Calculated properties

[r2SCAN+rVV10] MgCp2 + clean Cu(100) adsorption system, coverage 0.99 per nm², intact (remark: at best metastable, as a reacted form is lower in r2SCAN+rVV10): shortest bond from adsorbate C to surface Cu = 2.48 Å, largest change in Mg-C bond length on adsorption = 0.034 Å, largest change in C-C bond length on adsorption = 0.010 Å